{"formula": "SrCa2PbTe2Se2", "sg": "P2/m", "xc": "DFT (PBEsol)", "calculated electronic band gap [eV]": 1.93}